We ran r2SCAN+rVV10 on the clean Ru(0001) surface after uptake of 1.3 I atoms/nm² (surface unit cell of 0.76 nm²) and found that its number of broken back bonds in the cell is 0.

When initially bare α-quartz SiO2(0001), closed by siloxane bridges, after replacing 2.8 O per nm² by 2 Cl each (1.44 nm² cell) is calculated with r2SCAN+rVV10 (remark: a rebuilt layer, which a real surface needn't reach), the number of broken back bonds in the cell is 18.

When initially bare α-MoO3(010), after replacing 5.4 O per nm² by S (1.29 nm² cell) is calculated with r2SCAN+rVV10 (remark: the slab may be too thin), the number of broken back bonds in the cell is 0.

We ran r2SCAN+rVV10 on HBr/a-Al2O3 (coverage 2.7 nm⁻², clean starting surface) (surface unit cell of 1.11 nm²) (remark: a rebuilt layer, which a real surface needn't reach; one patch of a glass that a learned potential made) and found that its number of broken back bonds in the cell is 1.

When the clean Ag(100) surface after uptake of 0.8 O atoms/nm² (surface unit cell of 1.33 nm²) is calculated with r2SCAN+rVV10, the number of broken back bonds in the cell is 0.

When (001)-oriented anatase-phase TiO2 with HF adsorbed on its previously bare surface at an areal density of 10.9 nm⁻² (surface unit cell of 1.28 nm²) is calculated with r2SCAN+rVV10 (remark: a rebuilt layer, which a real surface needn't reach; the starting surface has a lower form), the number of broken back bonds in the cell is 13.

When the clean In0.5Ga0.5As(110) surface after uptake of 8.2 Cl atoms/nm² (surface unit cell of 1.46 nm²) is calculated with r2SCAN+rVV10 (remark: a rebuilt layer, which a real surface needn't reach; the alloy is an ordered stand-in), the number of broken back bonds in the cell is 13.

When the clean Rh(100) surface after uptake of 10.5 Br atoms/nm² (surface unit cell of 1.15 nm²) is calculated with r2SCAN+rVV10 (remark: a rebuilt layer, which a real surface needn't reach; its electronic state is in doubt; r2SCAN+rVV10's magnetism here may be an artefact), the number of broken back bonds in the cell is 8.

When GaN(0001), with three F for every four top Ga atoms, after adsorbing 7.6 HF per nm² (1.05 nm² cell) is calculated with r2SCAN+rVV10 (remark: a rebuilt layer, which a real surface needn't reach; the polar slab has an unscreened field), the number of broken back bonds in the cell is 10.

We ran r2SCAN+rVV10 on tetragonal SrTiO3(001) with a SrO top layer, initially bare, after 14.9 HCl per nm² are adsorbed (surface unit cell of 1.21 nm²) (remark: a lower structure may exist; a rebuilt layer, which a real surface needn't reach) and found that its number of broken back bonds in the cell is 46.

We ran r2SCAN+rVV10 on hexagonal 4H-SiC(11-20), initially bare, with O adsorbed at 22.4 per nm² (surface unit cell of 1.07 nm²) (remark: a lower structure may exist; a rebuilt layer, which a real surface needn't reach) and found that its number of broken back bonds in the cell is 26.

We ran r2SCAN+rVV10 on Ge(111):H (one H atop each top-layer Ge atom) at an added H coverage of 1.6 per nm² (surface unit cell of 1.25 nm²) (remark: a rebuilt layer, which a real surface needn't reach) and found that its number of broken back bonds in the cell is 1.